DFT results

* orthorhombic Nb2ScB4 (No. 71): r2SCAN unscreened plasma energy of free electrons 4.58 eV, least unscreened plasma energy over polarisations 3.40 eV, lowest plasmon 21.78 eV, sunlight absorbed by an opaque piece 47 %, daylight through a 10 nm film 24 %, width of hyperbolic range 0.00 eV
* Sc8P3Te4Se (R-3m): r2SCAN unscreened plasma energy of free electrons 3.02 eV, least unscreened plasma energy over polarisations 1.82 eV, lowest plasmon 17.31 eV, sunlight absorbed by an opaque piece 60 %, daylight through a 10 nm film 47 %, width of hyperbolic range 0.42 eV
* tetragonal BiZnPd14 (No. 123): r2SCAN unscreened plasma energy of free electrons 3.82 eV, least unscreened plasma energy over polarisations 3.60 eV, plasmonic quality −ε1/ε2 at 633 nm 0.67, sunlight absorbed by an opaque piece 31 %, daylight through a 10 nm film 25 %, width of hyperbolic range 0.00 eV
* Ba2Ni2Al (C2/c): r2SCAN unscreened plasma energy of free electrons 2.52 eV, least unscreened plasma energy over polarisations 1.74 eV, lowest plasmon 8.80 eV, plasmonic quality −ε1/ε2 at 633 nm 0.21, sunlight absorbed by an opaque piece 44 %, daylight through a 10 nm film 32 %
* CaIrPd (Imma): r2SCAN unscreened plasma energy of free electrons 4.50 eV, least unscreened plasma energy over polarisations 3.36 eV, lowest plasmon 9.43 eV, plasmonic quality −ε1/ε2 at 633 nm 0.41, sunlight absorbed by an opaque piece 37 %, daylight through a 10 nm film 23 %
* Sc5HfRh6 (Cmmm): r2SCAN unscreened plasma energy of free electrons 4.74 eV, least unscreened plasma energy over polarisations 4.68 eV, lowest plasmon 11.40 eV, plasmonic quality −ε1/ε2 at 633 nm 0.44, sunlight absorbed by an opaque piece 44 %, daylight through a 10 nm film 46 %
* cubic AgPt4Eu (No. 216): r2SCAN unscreened plasma energy of free electrons 3.98 eV, plasmonic quality −ε1/ε2 at 633 nm 0.54, sunlight absorbed by an opaque piece 36 %, daylight through a 10 nm film 28 %, mean interband ε2 from 800 to 2500 nm 44
* tetragonal Zn3Au4La2Ge (No. 115): r2SCAN unscreened plasma energy of free electrons 3.91 eV, least unscreened plasma energy over polarisations 2.11 eV, lowest plasmon 11.71 eV, plasmonic quality −ε1/ε2 at 633 nm 0.43, sunlight absorbed by an opaque piece 34 %, daylight through a 10 nm film 28 %